formula & symmetry & case & theory & result \\
\hline
CdCo2F6 & P-31m & (10-11) surface, 13.2 Å film & r2SCAN+rVV10 & electron affinity (EA) 4.24 eV \\
NpSi3 & P4/mmm & neutral missing silicon atom (site 1 of 2), Si-rich case, periodic cell with 32 atoms & DFT (PBEsol) & energy of formation 1.99 eV \\
LaAuGa5 & P4/mmm & neutral La-on-Ga antisite (12-fold site), 28-atom cell & hybrid DFT (HSE06) & density of electronic states g(E) within roughly 0.4 eV on either side of the Fermi level 0.311 states/eV per atom \\
PtSrO3(11-20) surface & R-3 & t_film = 11.1 Å & SCAN+rVV10 & VBM depth below vacuum 4.81 eV \\
AlIn4Ti5(101) surface & P4/mmm & t_film = 8.7 Å & DFT (LDA) & density of electronic states g(E) within roughly 0.2 eV on either side of the Fermi level 1.150 states/eV per atom \\
Zn3La2Ca & P4/mmm & cadmium atom occupying a zinc lattice site (next to 4 Ca and 4 La), 1 out of 12 & hybrid DFT (HSE06) & substitution energy E_sub -0.17 eV \\
RuTaSi(010) surface & P2_1/m & t_film = 5.6 Å & DFT (PBEsol) & density of electronic states g(E) within roughly 0.2 eV on either side of the Fermi level 0.790 states/eV per atom \\
InGe6Te8 & R-3 & atomically thin sheet, number of layers: 1 & r2SCAN+rVV10 & energy of cleavage 0.34 J/m2 \\